Simulation summary

Crystal & Symmetry & System & Method & Remark & Emission linewidth at 0 K for electron capture by the +2 charge state [eV] \\
\hline
InGaZnO₄ (IGZO) & #10 & complex formed by an O-site vacancy and Sn on the Ga site, cation-ordered structure, O site coordinated by 2 Ga + 2 Zn (mean distance 1.99 Å), total magnetic moment 1 μB for q = +2 and 0 μB for q = +1 & HISS & one charge is never the lowest (negative U); the pair isn't bound at some charges; such values missed their lab check & 0.45 \\